Crystal  Space group  Case  Theory  Remark  Result
AuAl2  Fm-3m  fluorite-type structure, in tension along [100], other stresses relaxed  r²SCAN  past the first instability in r2SCAN  lateral strain normal to both the tensile axis and [010] at 32.5% elongation -8.7 %; lateral strain normal to both the tensile axis and [010] at 35% elongation -9.1 %; lateral strain normal to both the tensile axis and [010] at 37.5% elongation -9.5 %; lateral strain normal to both the tensile axis and [010] at 40% elongation -10.0 %
the gas-phase dissociative electron attachment e⁻ + Nb(NtBu)(OH) → Nb(OH)⁻ + NtBu  -  -  r2SCAN-D4//ωB97X-D3(BJ)  not checked against measurements; a ground state's spin is unsure  thermodynamic threshold energy at 0 K 4.66 eV
HCl adsorption on the pristine 2×1 diamond(100) surface with symmetric dimers  -  coverage 0.99 per nm², intact  rev-vdW-DF2//r2SCAN+rVV10  the same calculation in r2SCAN+rVV10 missed its lab check; at best metastable, as a reacted form is lower in r2SCAN+rVV10  electronic adsorption energy ΔE$_{ads}$, exothermic negative -0.23 eV
gaseous InMe3(NCMe)⁻  -  doublet, anion of: (acetonitrile)trimethylindium  ωB97X-D3(BJ)  -  central atom–ligand distance d(In–C) 2.200 Å; In–N distance 2.199 Å; smallest C–In–C valence angle 114 degrees; maximum bond angle θ(C-In-C) 115 degrees; smallest carbon–indium–nitrogen angle 104 degrees; maximum bond angle θ(C-In-N) 105 degrees
InAs  -  Ir-on-In substitution  r2SCAN+rVV10 with HSE06 band edges  a further charge may be stable; this method missed its lab check  lowest stable charge state q 0.00 e
(2×1) Si(100) with one fluorine atom chemisorbed on each atom of the surface dimers  -  etch step (*Si)2(*SiF)SiF + HF(g) → (*Si)2SiF2 + *SiHF (HF breaking the Si-Si dimer bond; doped with As; As in place of a subsurface Si, two bonds from the site), 1.18 nm² cell  r2SCAN+rVV10  this method missed its lab check on barriers; a state is metallic, and so sensitive to the k-mesh; for very heavy doping, and the dopant's effect is uncertain by about 0.1 eV  E(TS) − E(adsorbed reactants) 1.58 eV; saddle-point energy relative to the separated-reactant asymptote 1.15 eV; E$_a$ (reverse) 2.72 eV
monoclinic ZrHfO$_4$  Pc  Cu-on-Hf substitution, net spin 3 μB at charge +2 and 4 μB at charge +1, in a metastable form at charge +2  HSE06  the same atoms are lower as another defect; may be a broken-symmetry spin state; one charge is never the lowest (negative U); the spin is unsure; the host also self-traps holes; such energies were too low in their lab check  vertical photoionisation energy for hole release from charge state +2 1.35 eV
tetragonal (P42/nmc) Hf$_{0.5}$Zr$_{0.5}$O$_2$ doped with 9.38 at.% Ce (cation basis)  -  stress-free, one quasi-random Zr15Hf14Ce3O64 cell  LDA  -  short lattice constant of the pseudocubic cell 5.049 Å; intermediate pseudocubic lattice parameter 5.065 Å; largest pseudocubic lattice parameter 5.115 Å